DFT results

an adlayer of acac on Ir(100) (1.86 nm² cell, acac: acetylacetonate) was studied in optB88-vdW//rev-vdW-DF2 (remark: not checked against measurements), where its average formation energy per adsorbate at a coverage of 0.5 nm⁻², relative to gas-phase CH4, H2O and H2 equals 3.51 eV, its average formation energy per adsorbate at a coverage of 1.1 nm⁻², relative to gas-phase CH4, H2O and H2 equals 3.44 eV, its average formation energy per adsorbate at a coverage of 1.6 nm⁻², relative to gas-phase CH4, H2O and H2 equals 3.44 eV, its average formation energy per adsorbate at a coverage of 2.1 nm⁻², relative to gas-phase CH4, H2O and H2 equals 3.55 eV, its average formation energy per adsorbate at a coverage of 2.7 nm⁻², relative to gas-phase CH4, H2O and H2 equals 3.59 eV and its average formation energy per adsorbate at a coverage of 3.2 nm⁻², relative to gas-phase CH4, H2O and H2 equals 3.99 eV.